Calculated properties

ThZr$_{5}$Ni$_{2}$ in No. 38 | DFT-r2SCAN | ρ$_{calc}$: 7.95 g/cm3 | energy relative to the most stable decomposition products: 37 meV atom⁻¹ | cohesive energy per atom: 5.65 eV per atom | Fermi-level density of states: 1.22 per eV per atom
Sc2MoN3 in P63/mmc | DFT-r2SCAN | ρ$_{calc}$: 5.91 g/cm3 | energy relative to the most stable decomposition products: 75 meV atom⁻¹ | cohesive energy per atom: 6.23 eV per atom | Fermi-level density of states: 0.38 per eV per atom
Fe$_{11}$O$_{16}$ in No. 186 | r2SCAN+U | ρ$_{calc}$: 4.97 g/cm3 | energy relative to the most stable decomposition products: 34 meV atom⁻¹
GaZrO$_{4}$ in No. 12 | DFT-r2SCAN | ρ$_{calc}$: 5.03 g/cm3 | energy relative to the most stable decomposition products: 110 meV atom⁻¹ | cohesive energy per atom: 5.95 eV per atom
BaYCuO$_{3}$ in No. 15 | DFT-r2SCAN | ρ$_{calc}$: 5.27 g/cm3 | energy relative to the most stable decomposition products: 58 meV atom⁻¹ | cohesive energy per atom: 5.75 eV per atom
Zr(CN$_{2}$)$_{2}$ in No. 58 | r2SCAN+rVV10 | ρ$_{calc}$: 2.79 g/cm3 | energy relative to the most stable decomposition products: 117 meV atom⁻¹ | cohesive energy per atom: 6.36 eV per atom
PdSe2I6 in P-1 | optB86b-vdW | ρ$_{calc}$: 5.35 g/cm3 | energy relative to the most stable decomposition products: 44 meV atom⁻¹
Sn2SiO4 in I41/amd | r2SCAN+rVV10 | ρ$_{calc}$: 4.55 g/cm3 | energy relative to the most stable decomposition products: 257 meV atom⁻¹ | cohesive energy per atom: 5.20 eV per atom
MoSe3 in P21 | r2SCAN+rVV10 | ρ$_{calc}$: 5.72 g/cm3 | energy relative to the most stable decomposition products: 23 meV atom⁻¹ | cohesive energy per atom: 4.07 eV per atom
Sc$_{9}$B in No. 164 | DFT-r2SCAN | ρ$_{calc}$: 3.05 g/cm3 | energy relative to the most stable decomposition products: 17 meV atom⁻¹ | cohesive energy per atom: 4.36 eV per atom | Fermi-level density of states: 0.80 per eV per atom
Cu$_{2}$AuSn in No. 59 | DFT-r2SCAN | ρ$_{calc}$: 11.68 g/cm3 | energy relative to the most stable decomposition products: 73 meV atom⁻¹ | cohesive energy per atom: 3.61 eV per atom | Fermi-level density of states: 0.26 per eV per atom
CrNi$_{2}$Ga$_{2}$ in No. 10 | DFT-r2SCAN | ρ$_{calc}$: 7.52 g/cm3 | energy relative to the most stable decomposition products: 43 meV atom⁻¹ | cohesive energy per atom: 3.97 eV per atom | Fermi-level density of states: 0.38 per eV per atom